First-principles data

Calculations on gaseous SiPh(OMe)2 (name: dimethoxo(phenyl)silicon) with ωB97M-V//ωB97X-D3(BJ) yield a silicon 3p content of the orbital vacated by vertical electron removal of 42 %, a silicon 3s content of the orbital vacated by vertical electron removal of 19 %, an oxygen 2p content of the orbital vacated by vertical electron removal of 17 %, a carbon 2p content of the orbital vacated by vertical electron removal of 13 %, a fraction of the orbital vacated by vertical ionization not spanned by the occupied free-atom shells of 5 % and a root-mean-square radius of the orbital emptied on vertical ionisation of 1.9 angstrom.

With transition-state theory on optB88-vdW//r2SCAN+rVV10, we obtain for Mo(CO)6 adsorbed on a full inhibitor layer of trimethoxy(propyl)silane (bound by Si(nPr)(OMe)3 → SiC5H13O2* + CH2O* + ½ H2; 2.0 per nm²) on bare W(110) (1.48 nm² cell, gas at 10 Pa) (remark: not checked against measurements; with estimated vibrations) a log10(θ) at adsorption-desorption equilibrium for the intact molecule, 250 °C, reactions ignored of -5.6.

With r2SCAN-D4//ωB97X-D3(BJ), we obtain for gaseous PH2(OiPr) (name: isopropoxyphosphine) (remark: not checked against measurements) a vertical IE of 9.45 eV and an adiabatic ionization energy of 8.32 eV.

With r²SCAN, we obtain for an O atom (neighbours Ga at 1.84 Å (which has 4 O), Ga at 1.85 Å (4 O), Zn at 1.99 Å (4 O)) in amorphous indium gallium zinc oxide with an atomic ratio of In:Ga:Zn = 1:2:1 (non-defective cell, melt-quench realization 1) (remark: not checked against measurements; a learned potential made the glass) an initial-state O 1s binding energy relative to the average for oxygen in the defect-free film of 0.10 eV.

Calculations on HfO2 (polar orthorhombic, Pca2_1) with Al on 6.25% of cation sites and O-site vacancies of which 1.56% of O sites are compensating and 1.56% uncompensated (no applied stress, one quasirandom Hf30Al2O62 supercell, single-domain homogeneous reversal, Pbcm-mediated, O crossing from one side of the cation planes to the other) with LDA (remark: not checked against measurements) yield a ferroelectric switching energy barrier of 151.9 meV per formula unit, a reaction energy of polarization switching, E_final − E_initial, without dopant rearrangement of 34.6 meV per formula unit and a switched charge density along c divided by two (Ps) of 69.6 μC cm⁻².

Calculations on the gas-phase addition MoOCl4 + HCl → Mo(OH)Cl5 with transition-state theory with Eckart tunneling on r2SCAN-D4//ωB97X-D3(BJ) (remark: not checked against measurements; may be far slower at low pressure) yield a base-10 logarithm of the limiting high-pressure rate constant k∞ in cm³ molecule⁻¹ s⁻¹ at 100 °C of -25.0, a base-10 logarithm of the limiting high-pressure rate constant k∞ in cm³ molecule⁻¹ s⁻¹ at 200 °C of -22.6, a base-10 logarithm of the limiting high-pressure rate constant k∞ in cm³ molecule⁻¹ s⁻¹ at 300 °C of -20.9 and a base-10 logarithm of the limiting high-pressure rate constant k∞ in cm³ molecule⁻¹ s⁻¹ at 400 °C of -19.7.

With r2SCAN+rVV10, we obtain for Ba-doped monoclinic ZrO2 (P21/c) with Ba on 6.25% of cation sites and charge-compensating vacancies on 3.12% of O sites (epitaxial constraint: polar phase (111), biaxial strain 0%, orientation of lowest energy for this phase, 1 SQS, Zr30Ba2O62) (remark: the monoclinic phase is strongly distorted) a CN_eff(Ba) of 6.5, a mean bond length of barium atoms of 2.605 angstrom, a CN_eff(Zr) of 6.4, a mean bond length of zirconium atoms of 2.125 angstrom, a CN_eff(O) of 3.2 and a mean bond length of oxygen atoms of 2.124 angstrom.

Calculations on SiCl4 over fluorinated c-Y2O3(111) (bixbyite, 3.1 F_br per nm²) (coverage 0.52 per nm², reacted: split into SiCl3 (on O and Y) and Cl (on Y), 1 Si-Cl bond opened) with HSE06-D3//r2SCAN+rVV10 (remark: not checked against measurements; other products may be lower) yield a reactive adsorption energy relative to the gas-phase molecule (negative = exothermic) of -3.55 eV.

Calculations on a C atom (bonded to 3 C) of gaseous benzaldehyde (gas phase, single molecule) with RPBE ΔSCF on r2SCAN+rVV10 geometries yield a C 1s core ionization energy (vacuum-level reference, calibrated using one measured peak) of 290.66 eV and a ΔBE(C 1s) vs. gas-phase CH4 (reference C bonded to 4 H) of -0.18 eV.

Calculations on the magnesium–mercury neutral-atom pair in isolation (ΔE = E_pair − ΣE_atom, lowest electronic state identified) with scalar-relativistic PBE0 (remark: not checked against measurements) yield an E_int at R = 2 Å of 3.002 eV, an E_int at R = 2.2 Å of 1.470 eV, an E_int at R = 2.4 Å of 0.682 eV, an E_int at R = 2.6 Å of 0.279 eV, an E_int at R = 2.8 Å of 0.078 eV and an E_int at R = 3 Å of -0.017 eV.

With r2SCAN+rVV10, we obtain for a 6-layer stack of MoS2 in AbA BcB CaC AbA BcB CaC stacking (sites lettered from the bottom, anions in capitals) (remark: not checked against measurements) a V_5 − V_4 (mean electrostatic potential at each layer's atoms, layers numbered from the bottom) of -56.5 mV, a sheet density of electrons donated by layer 4 to layer 5 above of 1.76 ×10¹² cm⁻², a V_6 − V_5 (mean electrostatic potential at each layer's atoms, layers numbered from the bottom) of -62.3 mV and a sheet density of electrons donated by layer 5 to layer 6 above of 1.77 ×10¹² cm⁻².

Calculations on the antipolar Pbca phase of Hf0.5Zr0.5O2 with 6.25% Si substitution on the cation sublattice (epitaxial constraint: polar phase (001), biaxial strain +1%, orientation of lowest energy for this phase, 1 SQS, Hf15Zr15Si2O64) with LDA (remark: not checked against measurements) yield a pseudocubic short-axis length of 4.898 angstrom, an intermediate pseudocubic lattice constant of 5.029 angstrom and a max(apc, bpc, cpc) of 5.279 angstrom.